Computed values

crystal & symmetry & system & method & remark & result \\
\hline
adsorbate-free Mo(110) & - & surface Mo atom (bonded to H and 10 Mo; level with the adsorbate-free surface's top heavy atom) beside intact adsorbed Hf(OtBu)4, areal coverage of 0.65 per square nanometer & PBEsol ΔSCF on r2SCAN+rVV10 geometries & its lab check passed, but had no case like this & BE(Mo 3d5/2) relative to the Fermi edge with single-line experimental calibration 227.66 eV; Mo 3d5/2 BE shift from the substrate signal -0.23 eV \\
zinc-blende GaAs & F-43m & Na on Ga's site, charge -1, spin 1/2, about C3v symmetry, nucleus: Ga with 4 As at 2.41 to 2.47 Å, 6.71 Å from the atom with the most spin, mean of 3 alike & DD-PBE0 on HSE06 geometries & the isotropic part lacks core polarization & gallium-69 contact hyperfine constant 0.74 MHz; anisotropic part (A∥ − a$_{iso}$)/2 of the ⁶⁹Ga hyperfine interaction 1.76 MHz \\